Calculated properties

r²SCAN ΔSCF on r²SCAN+rVV10 geometries run on bare Mo(110), surface Mo atom (bonded to 10 Mo, and to C and O of the adsorbate; 0.1 Å above the adsorbate-free surface's top heavy atom; one of 3 alike) beside the adsorbed product of the step Co(C5H5)(CO)* → Co(C5H5)* + CO* (earlier: CoCp(CO)2 dissociates at its bond to CO), coverage 0.89 per nm² (remark: its lab check passed, but had no case like this; the product may have lower forms) finished: BE(Mo 3d5/2) relative to the Fermi edge with single-line experimental calibration = 227.81 eV, Mo 3d5/2 BE shift from the substrate signal = -0.09 eV, initial-state part of BE(Mo 3d5/2) − BE(substrate Mo 3d5/2) = 0.04 eV, Mo 3d5/2 XPS shift due to final-state effects, measured from the substrate's own peak = -0.13 eV